Simulation summary

LuMoO4 (C2/c), (010) surface | the study of adsorption in HSE06 (starting from r2SCAN+rVV10's structures) | ΔE_ads(H2O) at the HSE06 level -0.84 eV
Bi2OS2 (P4/nmm, No. 129) | rev-vdW-DF2 | mean atomic volume 22 Å³/atom
Ag2HgSiTe3Se (Cm, No. 8) | r2SCAN+rVV10 | theoretical density 6.42 g cm⁻³ | signed distance to the hull of all other phases (positive above) 45 meV atom⁻¹ | crystal binding energy relative to isolated atoms 2.91 eV/atom
Mg7Si8O22(O2) (C2/m, No. 12) | DD-RSH-CAM | calculated DD-RSH-CAM direct–fundamental gap difference Eg,dir − Eg 0.00 eV
MgHgZn2Se4 (I-42m, No. 121) | r2SCAN+rVV10 | compression modulus 59 GPa
Sc5Ga3 (I4/mcm), (001) surface | r2SCAN+rVV10 | surface energy 1.5 J/m^2
alpha-strontium metatantalate, (201) surface | r²SCAN | E_vac − E_CBM (semilocal DFT) 2.68 eV | IE (semilocal DFT) 6.47 eV
Ba2VO4 (P21/c) | r2SCAN+U+rVV10 | ΔEf -3.0 eV/atom
CdInSbTe (R3m, No. 160) | HSE | calculated VBM–CBM gap 0.7 eV
W7Mo (R-3m, No. 166) | GGA-PBEsol | compression modulus 318 GPa
defect chalcopyrite HgAl2S4 | the study of doping limits (r2SCAN, against HSE06's band edges) | n-type pinning energy below the CBM 0.33 eV | p-type Fermi-level pinning energy above the valence-band maximum 1.18 eV | max(n-type doping limit below CBM, p-type doping limit above VBM) 1.18 eV
TaCoB2 (Pnma), (210) surface | RPBE (remark: on (210), next to B, Co and Ta, at a higher saddle than the lowest, with the bond at 1.82 Å) | transition-state energy ETS for dissociative adsorption of N2 with the RPBE functional 0.49 eV
CdHfO3 (Pnma), (140) surface | r²SCAN | surface energy 1.4 J/m^2
BaV3O8 (P21/m), (010) surface | r2SCAN+U | surface energy 0.6 J/m^2
Zr2ZnN (Cmcm, No. 63) | r²SCAN | theoretical density 6.97 g cm⁻³ | signed distance to the hull of all other phases (positive above) 26 meV atom⁻¹ | crystal binding energy relative to isolated atoms 5.55 eV/atom | electronic density of states at the Fermi level N(EF) 0.48 per eV per atom
Li4Ti11O24 (P1, No. 1) | HSE | calculated smallest direct gap 4.27 eV